DFT results

| crystal | case | theory | average distance between the defect Al atom and 3 neighboring C atoms [angstrom] | total spin moment m_spin [Bohr magnetons] |
|---|---|---|---|---|
| 4H-SiC | Al-vacancy pair (Al_Si–V_C), 4H polytype, charge state -2, point group Cs | r2SCAN meta-GGA | 2.067 | 1 |